First-principles data

Compound & Space group & Theory & Result \\
\hline
Co3RuPd2 & P21/m, no. 11 & r²SCAN & total magnetic moment per atom 1.16 Bohr magnetons per atom \\
ScTi2Tc4(10-14) surface & R-3m, no. 166 & r²SCAN & electron work function 4.07 eV \\